Relaxed structures from a DFT study of an O vacancy near the interface of amorphous Al2O3 on β-Ga2O3(-201)

They can include metastable forms and reference structures, such as a clean host or a free molecule. Learned potentials proposed many of the starting structures, and made any amorphous part.

A periodic cell (Al96Ga120O323, charge +1, net moment 1 μB), relaxed in HSE06:
539
Lattice="10.9108 10.5813 0 -10.2616 10.5813 0 0 0 25.3893" pbc="T T T"
Al 0.46 9.942 0.026
Al 0.777 20.524 0.025
Ga -4.62 8.692 0.113
Ga 5.963 8.688 0.105
Ga 3.668 6.665 0.216
Ga 3.993 17.247 0.221
Ga -0.717 2.254 0.357
Ga 1.68 4.241 0.447
Ga -2.433 10.735 0.419
Ga 8.147 10.733 0.413
Ga -0.391 12.837 0.357
Ga 2.005 14.823 0.449
O 3.368 4.862 0.817
O 5.44 6.949 0.765
O -5.145 6.95 0.767
O 3.693 15.444 0.818
O -2.982 9.084 1.02
O 7.6 9.082 1.016
O 0.981 2.672 1.077
O 0.396 5.525 1.068
O -5.825 9.96 1.104
O 4.764 9.961 1.1
O 1.308 13.253 1.077
O 0.719 16.104 1.07
O -2.196 6.142 1.164
O -0.673 11.052 1.174
O 9.909 11.051 1.17
O -6.379 12.497 1.242
O 4.207 12.498 1.238
O -4.057 14.605 1.161
O 6.526 14.604 1.157
O -1.873 16.721 1.166
O 2.608 7.699 1.288
O -0.1 8.499 1.311
O -8.746 10.432 1.318
O 1.843 10.433 1.32
O -3.612 12.021 1.262
O 6.969 12.022 1.255
O 2.931 18.28 1.292
O 0.221 19.08 1.313
O -1.776 3.39 1.411
O -1.451 13.972 1.413
Ga -4.14 5.895 2.01
Ga -3.817 16.477 2.008
Ga -5.927 14.349 2.082
Ga 4.659 14.349 2.082
Ga 1.036 7.197 2.248
Ga -1.901 8.034 2.18
Ga -7.375 9.283 2.162
Ga 3.214 9.284 2.158
Ga -8.192 12.187 2.232
Ga 2.395 12.188 2.234
Ga -1.579 18.616 2.179
Ga 1.358 17.777 2.251
Ga -5.196 11.379 2.416
Ga 5.389 11.38 2.414
Ga -1.214 4.954 2.475
Ga -2.996 13.487 2.481
Ga 7.588 13.487 2.475
Ga -0.889 15.534 2.479
Ga 0.253 10.115 2.627
Ga 0.576 20.695 2.626
O 4.93 5.321 3.112
O -3.477 7.371 3.139
O 7.108 7.371 3.137
O 5.255 15.902 3.113
O 2.754 3.22 3.151
O 3.079 13.802 3.154
O -0.696 6.721 3.26
O -6.95 10.971 3.298
O 3.637 10.974 3.298
O -4.76 13.11 3.336
O 5.826 13.111 3.334
O -0.372 17.301 3.263
O -2.924 4.641 3.359
O 2.07 6.036 3.429
O -6.303 8.191 3.42
O 4.283 8.193 3.416
O 1.478 8.837 3.411
O -1.338 9.459 3.444
O 9.246 9.46 3.442
O -2.597 15.221 3.364
O 2.394 16.616 3.433
O 1.802 19.418 3.412
O 0.614 1.085 3.477
O -4.135 10.26 3.511
O 6.45 10.261 3.508
O 0.941 11.666 3.481
O -0.07 3.935 3.567
O -1.941 12.353 3.604
O 8.642 12.354 3.599
O 0.256 14.515 3.571
Ga 3.78 6.502 3.953
Ga -4.604 8.54 4.011
Ga 5.982 8.542 4.01
Ga 4.105 17.081 3.956
Ga -0.585 2.272 4.146
Ga 1.653 4.364 4.065
Ga 1.978 14.944 4.071
Ga -2.473 10.689 4.156
Ga 8.111 10.691 4.154
Ga -0.258 12.852 4.153
Ga -0.826 6.877 5.133
Ga -0.5 17.456 5.135
Ga -3.021 4.763 5.208
Ga -7.062 11.094 5.157
Ga 3.523 11.097 5.157
Ga -4.877 13.222 5.196
Ga 5.707 13.225 5.194
Ga -2.695 15.343 5.212
Ga 1.385 8.95 5.251
Ga 1.71 19.529 5.251
O -1.318 5.204 5.726
O 0.854 7.275 5.74
O 3.071 9.428 5.749
O -5.363 11.535 5.718
O 5.221 11.538 5.717
O -0.992 15.783 5.732
O 1.18 17.854 5.744
O -7.515 9.425 5.751
O -3.183 13.659 5.756
O 7.401 13.661 5.752
O 1.501 4.481 5.932
O 3.674 6.599 5.863
O -4.718 8.699 5.899
O 5.868 8.702 5.896
O 1.827 15.061 5.939
O 3.999 17.178 5.868
O -0.71 2.386 5.996
O -4.167 5.95 5.962
O -1.968 8.047 5.959
O 0.216 10.158 5.997
O -2.57 10.833 5.999
O 8.013 10.836 5.997
O -8.19 12.285 5.973
O 2.396 12.286 5.981
O -0.383 12.967 6.004
O -6.027 14.412 5.953
O 4.558 14.411 5.96
O -3.842 16.533 5.959
O -1.644 18.628 5.957
O 0.539 20.738 5.991
Ga 4.857 5.379 6.943
Ga -6.483 8.344 6.942
Ga 4.103 8.348 6.941
Ga 5.181 15.958 6.948
Ga 0.507 1.13 6.98
Ga 2.684 3.247 6.969
Ga -0.294 4.139 6.984
Ga 1.905 6.229 6.954
Ga -3.528 7.484 6.958
Ga 7.057 7.486 6.956
Ga -1.349 9.584 6.987
Ga 9.236 9.584 6.983
Ga -4.327 10.478 6.975
Ga 6.256 10.482 6.975
Ga 0.833 11.711 6.99
Ga -2.152 12.605 7.018
Ga 8.43 12.606 7.014
Ga 3.009 13.827 6.979
Ga 0.032 14.719 6.993
Ga 2.229 16.807 6.96
O 2.527 7.779 7.949
O 0.921 2.899 7.992
O -1.856 3.572 8.007
O 3.107 5.022 7.987
O 0.35 5.659 7.997
O -5.309 7.118 7.984
O 5.279 7.123 7.978
O -3.126 9.225 7.992
O 7.46 9.228 7.989
O -5.87 9.888 7.975
O 4.715 9.893 7.974
O -0.945 11.357 8.01
O 9.641 11.356 8.001
O -3.716 12.024 8.004
O 6.866 12.03 8.005
O 1.248 13.482 8.005
O -1.529 14.153 8.015
O 3.431 15.602 7.999
O 0.675 16.24 8.005
O 2.853 18.358 7.954
O -2.499 6.422 8.223
O -0.313 8.522 8.228
O -8.719 10.642 8.22
O 1.87 10.643 8.229
O -6.538 12.77 8.213
O 4.046 12.772 8.228
O -4.367 14.9 8.22
O 6.216 14.901 8.229
O -2.175 17.005 8.223
O 0.009 19.103 8.227
Ga -3.006 4.759 8.801
Ga -0.804 6.845 8.787
Ga 1.386 8.957 8.772
Ga -7.021 11.084 8.754
Ga 3.567 11.083 8.768
Ga -4.857 13.225 8.786
Ga 5.727 13.228 8.799
Ga -2.683 15.342 8.801
Ga -0.481 17.427 8.791
Ga 1.71 19.538 8.767
Ga 0.801 3.031 9.848
Ga -5.403 7.227 9.849
Ga 5.181 7.24 9.844
Ga 7.357 9.346 9.848
Ga 2.989 5.141 9.853
Ga -3.23 9.348 9.853
Ga -1.058 11.478 9.865
Ga 9.531 11.475 9.852
Ga 1.128 13.609 9.863
Ga 3.313 15.717 9.865
O 0.312 1.347 10.403
O 2.498 3.461 10.407
O 4.678 5.576 10.434
O -3.718 7.672 10.426
O 6.869 7.673 10.426
O -1.545 9.798 10.421
O 9.042 9.798 10.417
O 0.636 11.928 10.413
O 2.822 14.043 10.433
O 4.998 16.149 10.456
O -0.358 4.221 10.632
O 4.016 8.424 10.621
O 1.266 9.077 10.635
O -4.389 10.547 10.628
O 6.198 10.548 10.618
O -7.129 11.197 10.618
O 3.455 11.207 10.633
O 8.37 12.669 10.629
O 1.595 19.653 10.63
O -3.103 4.878 10.671
O 1.844 6.322 10.678
O -0.908 6.978 10.658
O -6.566 8.396 10.652
O -2.211 12.673 10.654
O -4.961 13.34 10.653
O 5.617 13.348 10.674
O -0.021 14.798 10.665
O -2.773 15.46 10.673
O 2.168 16.893 10.697
O -0.581 17.554 10.662
Ga -1.909 3.638 11.634
Ga -5.94 9.963 11.62
Ga 4.651 9.958 11.622
Ga -8.899 10.845 11.61
Ga 1.683 10.849 11.627
Ga -3.779 12.095 11.645
Ga 6.816 12.086 11.631
Ga -0.169 19.303 11.65
Ga 0.263 5.754 11.676
Ga -2.688 6.616 11.703
Ga 2.468 7.862 11.662
Ga -0.495 8.724 11.662
Ga -6.722 12.982 11.659
Ga 3.859 12.982 11.684
Ga -1.589 14.224 11.661
Ga -4.558 15.102 11.702
Ga 6.021 15.095 11.726
Ga 0.594 16.33 11.697
Ga -2.364 17.199 11.708
Ga 2.787 18.43 11.679
O 0.116 10.281 12.624
O -8.274 12.377 12.626
O 2.304 12.384 12.646
O 0.452 20.854 12.618
O -4.259 6.058 12.696
O -2.059 8.163 12.663
O -7.703 9.599 12.659
O 2.88 9.604 12.666
O -5.529 11.748 12.711
O 5.07 11.732 12.706
O -3.343 13.875 12.736
O 7.273 13.857 12.721
O -6.129 14.533 12.671
O 4.45 14.529 12.735
O -3.927 16.632 12.702
O -1.724 18.743 12.664
O -0.875 2.565 12.828
O -1.463 5.412 12.77
O 0.69 7.536 12.785
O -1.132 15.992 12.781
O 1.019 18.117 12.778
O 1.291 4.67 12.852
O -4.912 8.897 12.853
O 5.684 8.888 12.851
O -2.752 11.022 12.858
O 7.84 11.018 12.853
O -0.549 13.152 12.851
O 1.623 15.258 12.918
O 3.478 6.845 12.959
O 3.774 17.397 13.026
Ga -1.048 11.471 13.348
Ga 9.549 11.463 13.336
Ga 0.822 2.987 13.374
Ga 2.959 5.152 13.433
Ga -3.223 9.338 13.405
Ga 7.37 9.332 13.411
Ga 1.139 13.567 13.409
Ga -5.418 7.25 13.471
Ga 5.181 7.239 13.498
Ga 3.274 15.714 13.542
Al -7.782 9.749 14.418
Al 2.793 9.725 14.429
Al 5.018 11.741 14.493
Al -5.595 11.8 14.509
Al 7.29 13.926 14.501
Al -3.394 13.98 14.525
Al -1.429 5.494 14.586
Al 0.565 7.655 14.593
Al -1.119 16.059 14.6
Al 0.888 18.259 14.577
O 4.454 10.126 14.942
O -6.132 10.163 14.942
O 6.624 12.342 15.014
O -3.976 12.353 15.011
O -1.733 14.436 15.046
O -1.997 3.865 15.064
O 0.196 5.989 15.11
O -8.958 10.826 15.145
O 1.611 10.824 15.124
O 6.083 15.102 15.147
O 0.526 16.584 15.091
O 2.494 18.839 15.136
O 0.745 2.902 15.204
O 2.867 5.061 15.245
O 2.162 8.244 15.164
O -1.187 11.561 15.189
O 9.411 11.554 15.177
O -5.236 7.342 15.322
O 5.366 7.339 15.339
O -3.324 9.473 15.254
O 7.274 9.469 15.259
O -6.738 12.902 15.347
O 3.857 12.856 15.284
O 1.064 13.52 15.254
O -4.557 15.133 15.306
O -2.552 6.65 15.352
O -0.599 8.757 15.404
O 3.202 15.523 15.429
O -2.209 17.231 15.377
O -0.266 19.357 15.389
Al 4.56 14.41 15.878
Al -4.127 6.063 15.955
Al -8.397 12.295 16
Al 2.173 12.276 15.974
Al 4.023 3.925 16.076
Al -2.956 11.222 16.088
Al 7.651 11.233 16.099
Al -3.762 16.674 16.076
Al -0.905 2.739 16.198
Al -5.017 9.041 16.16
Al 5.566 9.025 16.164
Al -0.096 10.361 16.18
Al 10.513 10.369 16.165
Al -0.672 13.325 16.217
Al 1.355 5.192 16.432
Al -2.112 8.287 16.434
Al 8.49 8.283 16.424
Al 1.598 15.828 16.435
Al 2.674 18.94 16.932
Al 2.333 8.333 16.968
O 0.124 1.384 17.112
O -4.603 10.692 17.067
O 5.985 10.677 17.06
O 0.424 11.985 17.122
O -2.322 12.815 17.07
O 8.346 12.849 17.059
O -0.036 14.872 17.125
O -0.093 4.19 17.171
O -6.624 9.052 17.243
O -1.863 10.197 17.227
O 8.718 10.204 17.235
O 1.496 6.809 17.342
O -3.831 8.037 17.339
O 6.746 7.969 17.317
O 3.95 9.051 17.257
O 1.823 17.441 17.304
O 2.623 4.209 17.419
O -3.661 5.17 17.426
O 1.043 9.493 17.443
O -7.645 11.615 17.537
O 2.934 11.637 17.516
O 5.042 14.246 17.537
O -3.125 15.672 17.504
O 1.364 20.059 17.461
O -5.25 14.113 17.633
O -1.272 7.191 17.718
O -0.89 17.839 17.703
Al -6.16 10.715 17.914
Al 4.421 10.721 17.9
Al -3.483 13.887 17.933
O 2.314 14.916 17.963
Al 7.475 13.994 18.136
Al -9.175 11.033 18.286
Al 1.403 11.04 18.28
Al -2.382 5.961 18.37
Al -1.769 16.437 18.4
Al 3.754 4.136 18.729
Al 0.341 7.43 18.704
Al 0.664 14.778 18.733
Al 3.906 14.776 18.723
Al 0.701 18.119 18.685
Al -2.473 11.134 18.801
Al 8.086 11.1 18.805
Al -0.31 4.138 18.908
O -2.061 4.284 19.004
Al 6.671 8.194 19.102
Al -3.963 8.279 19.115
O -3.678 12.525 19.139
O 6.897 12.551 19.092
O 0.493 16.405 19.541
O 0.154 5.762 19.564
O 2.115 7.931 19.608
O 4.69 11.034 19.644
O 2.431 18.553 19.612
O 4.161 5.57 19.653
O -3.118 6.809 19.722
O 4.958 8.321 19.701
O -5.668 8.362 19.705
O -3.043 9.646 19.688
O 7.538 9.606 19.678
O -5.902 11.039 19.662
O 4.438 16.17 19.667
O -2.685 17.325 19.683
O 0.467 2.891 19.859
O -0.279 8.602 19.916
O 1.481 10.778 19.946
O -1.138 11.291 19.885
O 9.412 11.304 19.896
O 0.845 13.457 19.868
O 0.044 19.223 19.931
O -9.123 10.799 19.955
O -6.797 13.533 20
O 3.806 13.542 20.006
Al 3.612 7.191 20.113
Al 3.915 17.793 20.123
Al -5.072 12.663 20.294
Al 5.507 12.697 20.261
Al 1.926 3.074 20.843
Al 1.237 9.13 20.838
Al -6.174 9.73 20.799
Al 4.436 9.712 20.771
Al -0.094 1.301 20.902
Al -1.529 9.621 20.861
Al 9.043 9.623 20.872
Al 0.251 11.876 20.896
Al 2.29 13.624 20.883
Al 1.549 19.735 20.858
O -4.464 14.304 20.974
O 6.139 14.326 20.96
Al 5.023 5.306 21.339
Al 0.322 5.831 21.318
Al 5.331 15.895 21.326
Al 0.642 16.403 21.304
Al -2.611 6.506 21.402
Al -2.262 17.077 21.384
O 1.658 4.666 21.682
O 2.928 9.435 21.744
O 1.979 15.236 21.68
O -1.354 5.252 21.833
O -6.502 6.887 21.798
O 4.088 6.869 21.792
O -7.677 9.451 21.765
O -1.021 15.819 21.83
O -1.945 8.043 21.914
O 0.007 10.253 21.906
O 10.586 10.269 21.917
O 5.729 12.077 21.946
O -1.619 18.621 21.915
O 1.554 1.834 21.969
O 6.406 6.261 22.036
O 0.907 7.332 21.999
O -4.866 12.062 21.976
O 1.893 12.383 21.988
O 1.226 17.903 21.998
O -4.195 6.251 22.068
O -5.044 9.332 22.079
O 5.547 9.334 22.072
O -1.108 2.227 22.238
O -0.768 12.798 22.237
O -2.445 10.554 22.32
O 8.134 10.557 22.317
Al 6.474 10.672 22.741
O 4.597 14.993 22.747
O 4.285 4.419 22.767
Al -5.109 7.659 22.822
Al 5.485 7.659 22.811
Al -4.103 10.657 22.752
Al -4.658 13.725 22.77
Al 5.931 13.732 22.753
Al -1.705 3.752 22.906
Al -1.372 14.322 22.903
Al 2.645 4.769 23.179
Al -0.999 11.234 23.214
Al 9.575 11.242 23.219
Al 2.964 15.35 23.18
O -3.402 3.71 23.491
Al 3.108 9.421 23.541
O -3.072 14.285 23.49
Al -7.487 9.423 23.56
Al 1.725 1.73 23.691
Al 0.98 7.385 23.731
Al -1.962 8.307 23.664
Al 2.057 12.303 23.709
Al 1.298 17.959 23.729
Al -1.641 18.882 23.665
O -3.671 7.979 23.979
O 6.913 7.968 23.977
O -7.216 11.124 24.107
O 3.378 11.117 24.107
O 2.051 3.419 24.155
O 2.198 6.149 24.212
O -0.721 7.055 24.234
O -6.321 8.175 24.183
O 4.27 8.172 24.172
O 2.376 13.999 24.157
O 2.521 16.729 24.214
O -0.401 17.631 24.236
O 1.53 8.966 24.253
O 1.845 19.541 24.257
O 0.226 1.036 24.362
O -0.847 4.168 24.408
O -1.172 9.735 24.397
O 9.407 9.735 24.395
O 0.554 11.612 24.367
O -4.991 13.004 24.41
O 5.593 13.001 24.395
O -0.521 14.742 24.41
O -4.397 10.505 24.501
O 6.192 10.505 24.493
O -2.005 12.258 24.681
O 8.578 12.259 24.677
Al -5.776 11.559 25.149
Al 4.815 11.557 25.147
Al 7.136 13.464 25.144
Al -3.443 13.462 25.151
Al -1.003 5.675 25.297
Al -0.681 16.25 25.299
